## AgCu$_2$VSe$_4$ (#111), Ag$_\text{Cu}^{×}$, 32-atom cell, μ$_i$ = μ$_i$(pure element)
MS1 results
remark: doubtful: it includes the strain energy of another functional's geometry
ΔE$_f$: 0.47 eV

## Zr$_4$C$_2$SiSn (#187), Si$_\text{C}^{×}$, 32-atom cell, μ$_i$ = μ$_i$(pure element)
HSE06 hybrid DFT results
remark: doubtful: it includes the strain energy of another functional's geometry
ΔE$_f$: 2.50 eV

## Sr$_2$IrZn$_7$ (#115), V$_\text{Zn}^{×}$ (site 3 of 5), 30-atom cell, μ$_i$ = μ$_i$(pure element)
DFT (PBEsol) results
ΔE$_f$: 1.13 eV

## epsilon-dititanium nitride, V$_\text{Ti}^{×}$, titanium-rich, 24 atoms/cell
DFT (PBEsol) results
ΔE$_f$: 4.11 eV

## CaIn$_2$SnTe$_4$ (#10), Ca$_\text{i}^{×}$, 32-atom cell, μ$_i$ = μ$_i$(pure element)
PET-MAD-S 1.6 (machine-learned potential) results
ΔE$_f$: -1.48 eV

## PdNb$_2$Se$_6$ (#12), V$_\text{Se}^{×}$ (site 1 of 3), 45-atom cell, μ$_i$ = μ$_i$(pure element)
PET-MAD-S 1.6 (machine-learned potential) results
remark: doubtful: it includes the strain energy of another functional's geometry
ΔE$_f$: 2.05 eV

## Ca$_4$Mg$_3$ (#148), Ca$_\text{Mg}^{×}$, calcium-rich, 28 atoms/cell
HSE06 hybrid DFT results
remark: doubtful: it includes the strain energy of another functional's geometry
ΔE$_f$: 0.33 eV

## Mo₃ReS₄Se₄ (#44), neutral rhenium-on-selenium antisite defect (next to 3 Mo), 24-atom simulation cell, with respect to the elemental phases
MACE-MPA-0 (machine-learned potential) results
remark: doubtful: it includes the strain energy of another functional's geometry
ΔE$_f$: 4.62 eV